formula, symmetry, system, functional, remark, result
La2MnZrS6, P21/c, "neutral Zr vacancy, Zr-rich", DFT (r2SCAN), -, energy of formation with atoms fixed at their unrelaxed positions 8.72 eV
hexagonal VPd3, P6_3/mmc, -, r²SCAN+SOC, -, local orbital moment on V for spin quantisation along the c axis 0.009 μ_B; V orbital moment for magnetization along the a axis 0.011 μ_B
WMoSe3S, P-6m2, -, r²SCAN+SOC, "The undoped crystal's own electrons and holes change the coefficient by 10 μV/K or more up to 10¹⁸ per cm³ at 600 K and up to 10¹⁹ at 900 K, and the second set's often at heavier doping and lower temperature too. Those values, of which some even have their sign reversed, hang on the gap, and on giving electrons and holes the same relaxation time. r2SCAN usually makes a gap too narrow. HSE06 gives these bands a gap of 0.79 eV", undoped thermopower at 300 K with ∇T along c 1267 μV/K; undoped thermopower at 600 K with ∇T along c 717 μV/K
triclinic Sb3SeS3, P-1, valence-band holes, r²SCAN+SOC, "The undoped crystal's own electrons and holes change the coefficient by 10 μV/K or more up to 10²¹ per cm³ at 300 K, up to 10²¹ at 600 K and up to 10²¹ at 900 K, and the second set's often at heavier doping and lower temperature too. Those values, of which some even have their sign reversed, hang on the overlap, and on giving electrons and holes the same relaxation time. r2SCAN can close a real gap. HSE06 gives these bands no gap", thermopower S with 1e+20 carriers/cm³ at 900 K -5 μV/K
orthorhombic LiV2O5, Pmn2_1, -, r²SCAN+U, -, molecular-field ordering temperature 73 K
monoclinic BiBr2Cl, C2/m, -, r²SCAN+rVV10, -, phonon free energy at 50 K 17 meV/atom; phonon free energy at 100 K 7 meV/atom; phonon free energy at 200 K -25 meV/atom; phonon free energy at 298 K -70 meV/atom; phonon free energy at 600 K -251 meV/atom; phonon free energy at 1000 K -551 meV/atom
Sc3Ir2Ag, P4/mmm, 193Ir Mössbauer spectrum, DFT (r2SCAN), -, nuclear quadrupole splitting of Ir 0.22 mm/s; Vzz at the Ir nucleus 1.44 ×10²¹ V/m²; quadrupole asymmetry parameter for iridium 0.00
orthorhombic Mg3Pt2, Immm, -, DFT (r2SCAN), -, Vzz at the Pt nucleus -38.7 ×10²¹ V/m²; quadrupole asymmetry parameter for platinum 0.09